| Formula | Symmetry | Method | Theoretical band gap [eV] |
|---|---|---|---|
| Bi14O16(SO2)(SO4)4 | C2 | HSE06 | 1.93 |
| molybdenum cobalt boride (MoCoB) | No. 62 | HSE06 | 0.00 |
| BeMn15Ca7BaP16 | No. 8 | HSE06 | 1.04 |
| cesium indium antimonide (CsInSb) | No. 12 | r²SCAN+rVV10 | 0.41 |